First-principles data

According to DFT (r2SCAN), Sr2MgAu4Al3 [P-4m2] has an ε2 at 3 eV excluding the intraband (Drude) term of 4.7 and an ε2 at 5 eV excluding the intraband (Drude) term of 5.2.
According to DFT (r2SCAN), CaIn [Cmmm] has an ε2 at 3 eV excluding the intraband (Drude) term of 8.2 and an ε2 at 5 eV excluding the intraband (Drude) term of 4.9.
At the r2SCAN+rVV10 level, BiSn4Te2Se [P2/m] shows an ε2 at 3 eV excluding the intraband (Drude) term of 12 and an ε2 at 5 eV excluding the intraband (Drude) term of 2.6.
According to DFT (r2SCAN), Y4PdPt3 [Pm] has an ε2 at 0.5 eV excluding the intraband (Drude) term of 42, an ε2 at 0.75 eV excluding the intraband (Drude) term of 43, an ε2 at 1 eV excluding the intraband (Drude) term of 37, an ε2 at 1.25 eV excluding the intraband (Drude) term of 25, an ε2 at 1.5 eV excluding the intraband (Drude) term of 17 and an ε2 at 2 eV excluding the intraband (Drude) term of 12.
At the DFT (r2SCAN) level, BaPt6Sb4 [I-42m] shows an ε2 at 3 eV excluding the intraband (Drude) term of 13 and an ε2 at 5 eV excluding the intraband (Drude) term of 6.9.
According to DFT (r2SCAN), LaPtAgSn2 [P4/nmm] has an ε2 at 0.5 eV excluding the intraband (Drude) term of 35, an ε2 at 0.75 eV excluding the intraband (Drude) term of 26, an ε2 at 1 eV excluding the intraband (Drude) term of 17, an ε2 at 1.25 eV excluding the intraband (Drude) term of 14, an ε2 at 1.5 eV excluding the intraband (Drude) term of 17 and an ε2 at 2 eV excluding the intraband (Drude) term of 16.
According to DFT (r2SCAN), Li(O2)4 [R-3m] has an ε2 at 3 eV excluding the intraband (Drude) term of 1.9 and an ε2 at 5 eV excluding the intraband (Drude) term of 0.00.
At the DFT (r2SCAN) level, SrSc2Pd3 [P4/mmm] shows an ε2 at 0.5 eV excluding the intraband (Drude) term of 41, an ε2 at 0.75 eV excluding the intraband (Drude) term of 24, an ε2 at 1 eV excluding the intraband (Drude) term of 25, an ε2 at 1.25 eV excluding the intraband (Drude) term of 21, an ε2 at 1.5 eV excluding the intraband (Drude) term of 14 and an ε2 at 2 eV excluding the intraband (Drude) term of 8.6.